First-principles data

According to r²SCAN shifted to the HSE06 gap, NaCa₂HgF₈ (Pmmm) has an α at 589 nm (direct transitions only) of 9.8 per μm.

According to r²SCAN+U shifted to the HSE06 gap, MnIn(BF₄)₂ (P3̄m1) has an α at 589 nm (direct transitions only) of 17 per μm.

At the r²SCAN+rVV10 shifted to the HSE06 gap level, AgPd2F11 (Ibam) shows an α at 589 nm (direct transitions only) of 2.9 per μm.

According to r²SCAN+rVV10 shifted to the HSE06 gap, Ba₂LaZnSe₅ (Cmc2₁) has an α at 589 nm (direct transitions only) of 18 per μm.

According to r²SCAN+U+rVV10 shifted to the HSE06 gap, TiNbI₆ (C2/m) has an α at 589 nm (direct transitions only) of 5.8 per μm.

At the r²SCAN+U shifted to the HSE06 gap level, NiTi3Sb2(PO4)6 (R3) shows an α at 589 nm (direct transitions only) of 5.0 per μm.

According to r²SCAN shifted to the HSE06 gap, CaB₂C₆ (Fmm2) has an α at 589 nm (direct transitions only) of 24 per μm.

At the r²SCAN+U shifted to the HSE06 gap level, NaZr₂TiF₁₁ (C2/m) shows an α at 589 nm (direct transitions only) of 7.1 per μm.

At the r²SCAN+rVV10 shifted to the HSE06 gap level, C₁₈H₄Cl₄N₄S₄ (P1̄) shows an α at 589 nm (direct transitions only) of 24 per μm.

According to r²SCAN+U shifted to the HSE06 gap, V₃Si₂O₈ (Pc) has an α at 589 nm (direct transitions only) of 60 per μm.

According to r²SCAN shifted to the HSE06 gap, AgAs₂O₆ (C2/m) has an α at 589 nm (direct transitions only) of 5.0 per μm.

According to r²SCAN+rVV10 shifted to the HSE06 gap, NaICl₃ (C2/m) has an α at 589 nm (direct transitions only) of 2.4 per μm.

At the r²SCAN+rVV10 shifted to the HSE06 gap level, C₂H₂Cl₂Cu₂N₃ (Pnna) shows an α at 589 nm (direct transitions only) of 48 per μm.

According to r²SCAN+rVV10 shifted to the HSE06 gap, BaSnTe2 (P21/c) has an α at 589 nm (direct transitions only) of 6.6 per μm.

According to r²SCAN shifted to the HSE06 gap, Ag₂BiF₆ (C2/m) has an α at 589 nm (direct transitions only) of 4.3 per μm.

At the r²SCAN+rVV10 shifted to the HSE06 gap level, CsKAgSb (P2₁/m) shows an α at 589 nm (direct transitions only) of 4.8 per μm.